First-principles data

Within DFT (r2SCAN), Nb5Ga3Al18 (space group Cmmm, orthorhombic) is found to have a net spin moment of 0.00 μB per atom.
CuZn2AlS4 (space group Pc, monoclinic) was studied in hybrid DFT (HSE06), where its net spin moment equals 0.00 μB per atom.
Within DFT (r2SCAN), SrY2Al2Ge2Te3 (space group R3m, rhombohedral) is found to have a net spin moment of 0.00 μB per atom.
Within DFT (r2SCAN), TlLu3V4O16 (space group P-4m2, tetragonal) is found to have a net spin moment of 0.00 μB per atom.
Within r2SCAN+rVV10, LiCdAlF6 (space group P-6c2, hexagonal) is found to have a net spin moment of 0.00 μB per atom.
Within DFT (r2SCAN), ordered Ag2Te0.5S2.5 (space group I4/m, tetragonal) is found to have a net spin moment of 0.00 μB per atom.
ordered W0.5Mo0.5Se2 (space group Pmma, orthorhombic) was studied in HSE06+D3, where its net spin moment equals 0.00 μB per atom.
Al31VTe18S30 (space group P1, triclinic) was studied in DFT (r2SCAN) (remark: the magnetic order is undecided), where its net spin moment equals 0.03 μB per atom.
Within DFT (r2SCAN), O3-LiCrO2 is found to have a net spin moment of 0.00 μB per atom.
Hg11O4I2BrCl (space group P1) was studied in r2SCAN+rVV10, where its net spin moment equals 0.00 μB per atom.
Ca16HfSi7O32 (space group Pm, monoclinic) was studied in PBE0, where its net spin moment equals 0.00 μB per atom.
Within DFT (r2SCAN), Ba3PdO4 (space group Pmmm, orthorhombic) is found to have a net spin moment of 0.00 μB per atom.
Within r2SCAN+rVV10, Hf2Si2SbTe (space group P4/nmm, tetragonal) is found to have a net spin moment of 0.00 μB per atom.
Within DFT (r2SCAN), Rb2MgAlGe2 (space group P-4m2, tetragonal) is found to have a net spin moment of 0.00 μB per atom.
Na2BeSiSe4 (space group I-42m, tetragonal) was studied in DFT (r2SCAN), where its net spin moment equals 0.00 μB per atom.
TlV3O9 (space group C2/c) was studied in DFT (r2SCAN), where its net spin moment equals 0.00 μB per atom.